When an N atom (in C9H24HfN3; bonded to 2 C and Hf; one of 2 alike) of the adsorbed product of the step O-H* + Hf(NEtMe)4 → O-Hf(NEtMe)3* + HNEtMe on hydroxylated m-HfO2(001) slab with 7.6 bridge-bonded OH per nm² of surface (coverage 0.95 per nm²) is calculated with PBEsol ΔSCF on r2SCAN+rVV10 geometries (remark: not checked against measurements; the product may have lower forms), the binding-energy offset of the N 1s photoemission line from that of N bonded to one Hf and 2 C in Hf(NMeEt)4 gas is -0.49 eV.
We ran PBEsol ΔSCF on r2SCAN+rVV10 geometries on an N atom (in C4H15HfN4; bonded to 2 C and Hf; one of 2 alike) of the adsorbed product of the step N-Hf(NMe2)3* + N2H4 → N-Hf(NMe2)2(NHNH2)* + HNMe2 (earlier: Hf(NMe2)4 binds at N-H and loses NMe2 as HNMe2) on (0001) surface of β-Si3N4 with NH2 and NH coverages of 6.0 and 6.0 nm⁻² (coverage 0.67 per nm²) (remark: not checked against measurements; the product may have lower forms) and found that its N 1s binding energy minus that of N bonded to 2 C and one Hf in Hf(NMe2)4 gas is -1.70 eV.
We ran r2SCAN ΔSCF on r2SCAN+rVV10 geometries on an N atom (in C9H16HfN2; bonded to 2 C and Hf; accepting an H bond from O) of the adsorbed product of the step O-Hf(C5H5)(NMe2)2* + H → O-Hf(C5H5)(NMe2)(NMeCH2)* + H2 (earlier: HfCp(NMe2)3 binds at O-H and loses NMe2 as HNMe2) on α-cristobalite SiO2(101) slab with single (Q3) silanols at a coverage of 4.9 nm⁻² (coverage 0.61 per nm²) (remark: not checked against measurements; the product may have lower forms) and found that its nitrogen 1s binding energy relative to that of N bonded to 2 C and one Hf in cyclopentadienyl tris(dimethylamino)hafnium vapour is 0.53 eV, its initial-state shift ΔE_init(N 1s) relative to N bonded to 2 C and Hf in a free CpHf(NMe2)3 molecule is 1.03 eV and its N 1s binding energy shift due to final-state effects (reference: N attached to 2 C and one Hf in an isolated CpHf(NMe2)3 molecule) is -0.50 eV.
We ran PBEsol ΔSCF on r2SCAN+rVV10 geometries on an N atom (bonded to O and N, and to 2 Mo of the surface) of intact adsorbed N2O on (110) surface of molybdenum with a 2×1 superstructure of oxygen in threefold hollows at half-monolayer coverage (coverage 0.89 per nm²) (remark: not checked against measurements; at best metastable, as a reacted form is lower) and found that its core-level N 1s binding-energy shift (relative to N bonded to N and O in gaseous N2O, after adding the adsorbate-free surface's work function) is -6.55 eV.
We ran PBEsol ΔSCF on r2SCAN+rVV10 geometries on an N atom (bonded to 3 H, and to Ru of the surface) of intact adsorbed NH3 on clean RuAl(110) (coverage 1.00 per nm²) (remark: not checked against measurements) and found that its N 1s binding energy shift relative to N bonded to 3 H in gas-phase NH3, with the work function of the adsorbate-free surface added is -0.52 eV.
We ran PBEsol ΔSCF on r2SCAN geometries on a beryllium atom occupying a gallium lattice site (Be_Ga) in wurtzite gallium nitride (charge -1, atom: N with 1 Be at 1.83 Å and 3 Ga at 1.93 Å, 1.8 Å from the defect) (remark: such values missed their lab check) and found that its E_B(N 1s) − E_B(N 1s, perfect crystal) is -0.79 eV.
When an N atom (bonded to 3 Si at 1.71 to 1.76 Å; 1.8 Å from the defect's centre; 2.2 Å into the amorphous Si3N4 from the interface) at a Si dangling bond (backed by two N and one O) (charge +1; 1.9 Å into the amorphous Si3N4 from the interface) in a stack of SiO2 on Si3N4 is calculated with r2SCAN ΔSCF on HSE06 geometries (remark: atoms' shifts narrowly missed their lab check; one small model of the interface), the E_B − ⟨E_B⟩ for N 1s (average taken inside the amorphous Si3N4 without the defect) is 1.36 eV.
When an N atom (bonded to 2 C and Sn, and to Ga of the surface; one of 2 alike) of intact adsorbed Sn(NMe2)4 on amorphous InGaZnO4 with 6.9 OH per nm² (coverage 0.86 per nm²) is calculated with r2SCAN ΔSCF on r2SCAN+rVV10 geometries (remark: not checked against measurements; one small patch, and a learned potential made the glass; the surface is metastable, as it has a lower form; at best metastable, as a reacted form is lower), the N 1s core-level shift relative to N bonded to 2 C and Sn in gas-phase Sn(NMe2)4 is 0.42 eV, the ΔBE_initial(N 1s) vs. N bonded to 2 C and Sn in Sn(NMe2)4(g) is 1.69 eV and the final-state (screening) part of the N 1s shift (relative to N bonded to 2 C and Sn in gaseous Sn(NMe2)4) is -1.27 eV.
We ran HSE06 ΔSCF on r2SCAN geometries on interstitial N in diamond cubic Si (space group Fd-3m) (charge +1, atom: N with 3 Si at 1.70 to 1.78 Å, part of the defect) (remark: such values missed their lab check; one k-point can split like atoms by about 0.3 eV) and found that its ΔE_B(N 1s) relative to N_Si (q = -1) is 0.65 eV.
We ran HSE06 ΔSCF on r2SCAN geometries on an interstitial nitrogen atom (N_i) in cubic diamond (carbon) (charge +1, atom: N with 3 C at 1.26 to 1.40 Å, part of the defect) (remark: such values missed their lab check) and found that its ΔE_B(N 1s) relative to N_C (q = +1) is -3.47 eV.
When an N atom (bonded to O, and to Ru of the surface) of intact adsorbed NO on Ru(0001) slab with an ordered (2×2) overlayer of O adatoms in threefold hcp positions (¼ monolayer) (coverage 0.99 per nm²) is calculated with PBEsol ΔSCF on r2SCAN+rVV10 geometries (remark: not checked against measurements), the N 1s binding energy shift relative to N bonded to 3 H in gas-phase NH3, with the work function of the adsorbate-free surface added is 0.18 eV.
When B on Al's site next to a vacancy of N in wurtzite AlN (space group P63mc) (charge -1, atom: N with 1 B at 1.55 Å and 3 Al at 1.90 to 1.94 Å, 1.5 Å from the defect) is calculated with PBEsol ΔSCF on r2SCAN geometries (remark: such values missed their lab check), the E_B(N 1s) − E_B(N 1s, perfect crystal) is 0.01 eV.
We ran PBEsol ΔSCF on r2SCAN+rVV10 geometries on an N atom (bonded to N, and to Ir of the surface) of intact adsorbed N2 on bare (111)-oriented iridium surface (coverage 0.98 per nm²) (remark: not checked against measurements) and found that its N 1s XPS BE shift (ref. N bonded to N in N2 gas, adsorbate-free surface WF added) is -3.63 eV.
We ran r2SCAN ΔSCF on HSE06 geometries on an N atom (bonded to 2 Si at 1.61 to 1.64 Å with an angle of 142°; 2.7 Å from the defect's centre; 3.5 Å into the amorphous Si3N4 from the interface at the Ga face (0001) of GaN) at an N vacancy (charge 0; spin moment 1 μB; 5.1 Å into the amorphous Si3N4 from the interface at the Ga face (0001) of GaN) in a stack of Si3N4/GaN stack with interfaces on the polar GaN faces (remark: atoms' shifts narrowly missed their lab check; one small model of the interface; the mean of any spin-split line; includes a wider rearrangement of the stack; atoms move off their sites) and found that its ΔE_B(N 1s) relative to the same atom in the defect-free system is -2.03 eV.
When an N atom (in N2; bonded to N) of reacted N2O (split into N2 (on Ta) and O (on Ta)) on adsorbate-free cubic-phase TaN(100) with structural distortion (coverage 0.65 per nm²) is calculated with r2SCAN ΔSCF on r2SCAN+rVV10 geometries (remark: not checked against measurements; the thin slab distorts; the surface is metastable, as it has a lower form; the slab is probably too thin, so it may be 0.4 eV off; other products may be lower), the core-level N 1s binding-energy shift (relative to N bonded to N and O in gaseous N2O, after adding the adsorbate-free surface's work function) is -10.13 eV, the initial-state part of the N 1s shift (relative to N bonded to N and O in gaseous N2O, after adding the adsorbate-free surface's work function) is -3.89 eV and the final-state (screening) part of the N 1s shift (relative to N bonded to N and O in gaseous N2O, after adding the adsorbate-free surface's work function) is -6.24 eV.
We ran r2SCAN ΔSCF on r2SCAN+rVV10 geometries on an N atom (in C8H24N4Ta; bonded to 2 C and Ta; N-C 1.44 to 1.45 Å, N-Ta 2.03 Å) of reacted Ta(NMe2)5 (split into C8H24N4Ta (on Si and Ti) and C2H6N (on Ti)) on bare, unpassivated (001) surface of the C54 polymorph of TiSi2 (coverage 0.64 per nm²) (remark: not checked against measurements; the thin slab distorts; the surface is metastable, as it has a lower form; other products may be lower) and found that its N 1s binding energy plus the adsorbate-free surface's work function, minus the mean 1s binding energy of the inequivalent N atoms bonded to 2 C and Ta in gas-phase Ta(NMe2)5 is -1.03 eV, its initial-state part of the N 1s shift (relative to N bonded to 2 C and Ta in gaseous Ta(NMe2)5, the mean over its unlike such atoms, after adding the adsorbate-free surface's work function) is 0.77 eV and its final-state (screening) part of the N 1s shift (relative to N bonded to 2 C and Ta in gaseous Ta(NMe2)5, the mean over its unlike such atoms, after adding the adsorbate-free surface's work function) is -1.80 eV.
We ran PBEsol ΔSCF on r2SCAN+rVV10 geometries on an N atom (bonded to 3 Si, and to Cu of the surface) of intact adsorbed trisilylamine on bare (111)-oriented copper surface (coverage 1.14 per nm²) (remark: not checked against measurements) and found that its N 1s binding energy shift relative to N bonded to 3 Si in gas-phase SiH3(NSi2H6), with the work function of the adsorbate-free surface added is -1.14 eV.
When an N atom (bonded to H, C and N) of intact adsorbed benzotriazole on bare TiN(100) (coverage 0.86 per nm²) is calculated with r2SCAN ΔSCF on r2SCAN+rVV10 geometries (remark: not checked against measurements), the core-level N 1s binding-energy shift (relative to N bonded to H, C and N in gaseous benzotriazole, after adding the adsorbate-free surface's work function) is -3.03 eV, the initial-state part of the N 1s shift (relative to N bonded to H, C and N in gaseous benzotriazole, after adding the adsorbate-free surface's work function) is -0.14 eV and the final-state (screening) part of the N 1s shift (relative to N bonded to H, C and N in gaseous benzotriazole, after adding the adsorbate-free surface's work function) is -2.89 eV.
We ran HSE06 ΔSCF on r2SCAN+rVV10 geometries on an N atom (bonded to H, and to O of the surface; accepting 2 H bonds from O) of intact adsorbed NH on hydroxylated α-Al2O3(0001), with 15.3 bridging OH per nm² (coverage 0.73 per nm²) (remark: not checked against measurements; at best metastable, as a reacted form is lower; less sure, as electrons probably drifted into a level that the hole pulls down) and found that its N 1s CLS relative to N coordinated to 3 H in an isolated NH3 molecule is -3.23 eV.
We ran r2SCAN ΔSCF on HSE06 geometries on an N atom (bonded to 4 Ga at 1.94 to 1.95 Å; 5.0 Å from the defect's centre; 4.0 Å into the GaN from the interface at the Ga face (0001) of GaN) at interstitial H (charge -1; 5.2 Å into the GaN from the interface at the Ga face (0001) of GaN) in a stack of SiO2/GaN stack with interfaces on the polar GaN faces (remark: atoms' shifts narrowly missed their lab check; one small model of the interface) and found that its ΔE_B(N 1s) relative to the same atom in the defect-free system is -0.29 eV.
We ran PBEsol ΔSCF on r2SCAN geometries on an aluminum atom occupying a boron lattice site (Al_B) in hexagonal boron nitride (at the measured lattice, charge 0, atom: N with 3 B at 1.50 Å and 1 Al at 2.09 Å, 2.1 Å from the defect) (remark: such values missed their lab check) and found that its E_B(N 1s) − E_B(N 1s, perfect crystal) is 1.25 eV.
When an N atom (bonded to 2 C and Hf; one of 2 alike) of intact adsorbed Hf(NMe2)4 on clean (-111) face of ZrO2 in the monoclinic phase (coverage 0.75 per nm²) is calculated with HSE06 ΔSCF on r2SCAN+rVV10 geometries (remark: not checked against measurements), the N 1s binding energy minus that of N bonded to 2 C and one Hf in Hf(NMe2)4 gas is -0.76 eV.
We ran RPBE ΔSCF on r2SCAN+rVV10 geometries on an N atom (bonded to 2 H and N, and to Rh of the surface; one of 2 alike) of intact adsorbed N2H4 on bare (111)-oriented rhodium surface (coverage 1.01 per nm²) (remark: not checked against measurements) and found that its N 1s core-level shift relative to N bonded to 2 H and one N in gas-phase N2H4 after adding the work function of the adsorbate-free surface is 0.12 eV.